Calculated properties

| Crystal | Symmetry | Theory | Colour CIELAB (L*) | Colour CIELAB (a*) | Colour CIELAB (b*) | Colour CIELAB (C*) |
|---|---|---|---|---|---|---|
| hafnium niobium carbide (HfNb5C6) | #12 | DFT (r2SCAN) | 68 | 7 | 7 | 10 |
| Ta2NiSi2 | C2/m | DFT (r2SCAN) | 76 | 0.00 | 1 | 1 |
| Ca2Rh2Al | Immm | DFT (r2SCAN) | 75 | -1 | 4 | 4 |
| GaCr4S8 | F-43m | DFT (r2SCAN) | 63 | -3 | 0.00 | 3 |
| Sr-Pd-Sn compound SrPdSn2 | #166 | DFT (r2SCAN) | 74 | -2 | 7 | 8 |
| TiNb3C2As2 | #156 | DFT (r2SCAN) | 77 | 2 | 3 | 4 |
| HfNiIr | Cmcm | DFT (r2SCAN) | 79 | -1 | 3 | 4 |
| FeNiGe4 | I4/mcm | DFT (r2SCAN) | 80 | 1 | 2 | 2 |